Calculated properties

We ran DFT (r2SCAN) on Ta3Zn (Pm-3n) and found that its density of states N(E) averaged over approximately E$_F$ ± 0.4 eV is 1.164 states/eV per atom.

When Pt2Mo-type VNi2 (Immm) is calculated with optB86b-vdW, the density of states N(E) averaged over approximately E$_F$ ± 0.4 eV is 0.881 states/eV per atom.

When Ti6HfAl (P-6m2) (1 + 1 superlattice) is calculated with SCAN, the density of states N(E) averaged over approximately E$_F$ ± 0.4 eV is 1.019 states/eV per atom.

We ran revTPSS on LaNiSnGe (Cmcm) and found that its density of states N(E) averaged over approximately E$_F$ ± 0.4 eV is 0.435 states/eV per atom.

When Pd$_3$Ag$_2$Sb (Cmmm) is calculated with DFT (r2SCAN), the density of states N(E) averaged over approximately E$_F$ ± 0.4 eV is 0.385 states/eV per atom.

We ran DFT (r2SCAN) on Co$_3$Ni$_3$Pt$_2$ (Pmmm) (m/n superlattice, m = 1, n = 1) and found that its density of states N(E) averaged over approximately E$_F$ ± 0.4 eV is 0.824 states/eV per atom, its spin polarization near the Fermi level is -66.89 %, its maximum local spin moment is 2.129 μ_B and its M$_{orb}$ for the most magnetic atomic species is 0.074 μ_B.

We ran r2SCAN-L on ordered SnS$_{0.5}$Se$_{1.25}$Te$_{0.25}$ (P3m1) and found that its density of states N(E) averaged over approximately E$_F$ ± 0.4 eV is 0.148 states/eV per atom.

When MgFePt$_2$ (Pmmm) is calculated with DFT (PBEsol), the density of states N(E) averaged over approximately E$_F$ ± 0.4 eV is 0.636 states/eV per atom, the spin polarization near the Fermi level is -56.59 %, the maximum local spin moment is 3.063 μ_B and the M$_{orb}$ for the most magnetic atomic species is 0.045 μ_B.

When TiS (P$\bar{6}$m2) is calculated with GFN1-xTB (tight binding), the density of states N(E) averaged over approximately E$_F$ ± 0.4 eV is 2.779 states/eV per atom.

We ran DFT (PBEsol) on D022 TiAl$_3$ and found that its density of states N(E) averaged over approximately E$_F$ ± 0.4 eV is 0.457 states/eV per atom.

When SbRh$_3$ (Pm$\bar{3}$m) is calculated with optB88-vdW (remark: doubtful: the average over energy may be far from the value at the Fermi level itself, and can even change the other way), the density of states N(E) averaged over approximately E$_F$ ± 0.4 eV is 0.749 states/eV per atom.

When Y2Co4SiGe (C2/m) (2 + 2 superlattice) is calculated with DFT (PBEsol), the density of states N(E) averaged over approximately E$_F$ ± 0.4 eV is 0.742 states/eV per atom, the spin polarization near the Fermi level is -8.26 % and the maximum local spin moment is 0.277 μ_B.

We ran DFT (r2SCAN) on CuAgCd$_{10}$ (P4/mmm) (m/n superlattice, m = 2, n = 2) and found that its density of states N(E) averaged over approximately E$_F$ ± 0.4 eV is 0.340 states/eV per atom.

We ran DFT (r2SCAN) on NbGeO4 (P-421m) (2 + 2 superlattice) and found that its density of states N(E) averaged over approximately E$_F$ ± 0.4 eV is 0.307 states/eV per atom.

When CaYS$_2$ (P4/mmm) is calculated with rMS-RPBEl, the density of states N(E) averaged over approximately E$_F$ ± 0.4 eV is 0.277 states/eV per atom.

When Ta$_3$W$_3$Au$_2$ (R$\bar{3}$) (m/n superlattice, m = 2, n = 2) is calculated with DFT (r2SCAN), the density of states N(E) averaged over approximately E$_F$ ± 0.4 eV is 0.841 states/eV per atom.